DFT results

formula	symmetry	case	experimental value	method	calculated band gap [eV]
GaTaTiC	No. 164	(0001) plane strained biaxially by -1.5%	-	GGA-PBEsol	0.0
Ba4Tl3InP4	Cm	-	-	LDA	0.8
I2Br	No. 5	-	-	HSE06+D3(BJ)	2.0
zincblende InN	-	+1.6% equibiaxial strain in (001), other strain components zero	unstrained InN (zincblende, F-43m): band gap = 0.61 eV (direct)	vdW-DF2	0.0
ordered Sn0.5Ge0.5S2	No. 82	(100) plane strained biaxially by +4.5%	-	LDA	1.6
ordered W0.25Mo0.75Te2	No. 44	-	-	evGW@r2SCAN	1.2
zinc-blende SiGe	F-43m	at 6 GPa	Si0.5Ge0.5 (alloy, amorphous): optical gap = 1.45 eV (film, hydrogenated a-Si,Ge:H, about 50 at.% Ge, glow discharge, Tauc plot)	GGA-PBEsol	0.4
Co3Ni	No. 221	-	-	WC	0.0